DFT results

HISS run on Al substituting for Si close to the interface of SiO2 with the polar 4H-SiC surfaces, 0.6 Å inside 4H-SiC from interface 1, SiO2/4H-SiC on the (0001) Si face (remark: one site in one model; shallow levels aren't counted) finished: stable charge with the Fermi level at the VBM of 4H-SiC = 0.00 e, stable charge with the Fermi level at the CBM of 4H-SiC = -1 e